Computed values

bcc niobium metal (001), film thickness 13.2 Å by PBEsol (remark: doubtful: it includes the strain energy of another functional's geometry) => specific surface energy 2.53 J m-2 [experiment: Nb (Im-3m): mean surface energy = 2.1 J/m² (high temperature, printed temperature unit doubtful)]
BaHfZn₂ (110) [P4/mmm], film thickness 7.5 Å by PBE => specific surface energy 0.67 J m-2
ordered In₀.₅Al₀.₅Sb (11-20) [R3m], film thickness 9.0 Å by PBE (remark: doubtful: it includes the strain energy of another functional's geometry) => specific surface energy 0.41 J m-2
Ti3CN2 [Immm], (001) surface, 9.1 Å film by WC (remark: doubtful: it includes the strain energy of another functional's geometry) => specific surface energy 3.07 J m-2
titanium monosilicide (010) [Cmmm], film thickness 10.5 Å by SevenNet-l3i5 (machine-learned potential) => specific surface energy 1.24 J m-2
CsCl-type YIr (110), film thickness 4.8 Å by SevenNet-0 (machine-learned potential) => specific surface energy 1.08 J m-2
TiNiAl₂ (100) [I4/mmm], film thickness 4.3 Å by MACE-MPA-0 (machine-learned potential) => specific surface energy 1.36 J m-2
CdZnS2 [P63mc], (10-10) surface, 3.5 Å film by PBE => specific surface energy 0.24 J m-2